Simulation summary

r²SCAN+rVV10 predicts that a Pbcn TiO2 (110) slab model (α-PbO2 prototype, 2 cation layers, no substrate) (Miller indices referred to a 4.5 × 5.5 × 4.9 Å cell, clean surface) (remark: not checked against measurements) has an average cation Bader charge in cation layer 1 from the surface (averaged over both surfaces) of 2.29 e.
r²SCAN+rVV10 predicts that an isolated slab with 10 metal-atom layers built from bulk P42/nmc Hf0.5Zr0.5O2 in the (101) orientation (indexed with a = 3.6 Å, b = 3.6 Å, c = 5.2 Å, alternating Hf/Zr layers, no adsorbates) (remark: not checked against measurements) has an average cation Bader charge in cation layer 1 from the surface (averaged over both surfaces) of 2.67 e, an average cation Bader charge in cation layer 2 from the surface (averaged over both surfaces) of 2.69 e, an average cation Bader charge in cation layer 3 from the surface (averaged over both surfaces) of 2.68 e, an average cation Bader charge in cation layer 4 from the surface (averaged over both surfaces) of 2.68 e and an average cation Bader charge in cation layer 5 from the surface (averaged over both surfaces) of 2.68 e.
r²SCAN+rVV10 predicts that an unsupported 8-cation-layer (110) slab cleaved from ferroelectric o-ZrO2 (Pca21) (polar axis along c, 2 H2O adsorbed on each surface per 37 Å² cell) (remark: not checked against measurements) has an average cation Bader charge in cation layer 1 from the surface (averaged over both surfaces) of 2.68 e, an average cation Bader charge in cation layer 2 from the surface (averaged over both surfaces) of 2.68 e, an average cation Bader charge in cation layer 3 from the surface (averaged over both surfaces) of 2.68 e and an average cation Bader charge in cation layer 4 from the surface (averaged over both surfaces) of 2.68 e.
r²SCAN+rVV10 gives a free-standing (100) film of 5 cation layers cut from body-centred tetragonal (P42/mnm) ZnO (Miller indices referred to a 5.5 × 5.5 × 3.3 Å cell, clean surface) (remark: not checked against measurements) an average cation Bader charge in cation layer 1 from the surface (averaged over both surfaces) of 1.25 e, an average cation Bader charge in cation layer 2 from the surface (averaged over both surfaces) of 1.26 e and an average cation Bader charge in cation layer 3 from the surface (averaged over both surfaces) of 1.27 e.
r²SCAN+rVV10 gives a free-standing (011) film of 3 cation layers cut from antipolar orthorhombic (Pbca) HfO2 (indexed on a 10.0 × 5.2 × 5.0 Å cell, bare) (remark: not checked against measurements; the film left that phase as it relaxed, and what it became depends on the search) an average cation Bader charge in cation layer 1 from the surface (averaged over both surfaces) of 2.61 e and an average cation Bader charge in cation layer 2 from the surface (averaged over both surfaces) of 2.57 e.
r²SCAN+rVV10 predicts that a free-standing (110) film of 10 cation layers cut from rock salt (Fm-3m) MgO (2×2 cell, with 5 H2O taken up on each face per 50 Å² cell) (remark: not checked against measurements) has an average cation Bader charge in cation layer 1 from the surface (averaged over both surfaces) of 1.68 e, an average cation Bader charge in cation layer 2 from the surface (averaged over both surfaces) of 1.67 e, an average cation Bader charge in cation layer 3 from the surface (averaged over both surfaces) of 1.67 e, an average cation Bader charge in cation layer 4 from the surface (averaged over both surfaces) of 1.67 e and an average cation Bader charge in cation layer 5 from the surface (averaged over both surfaces) of 1.67 e.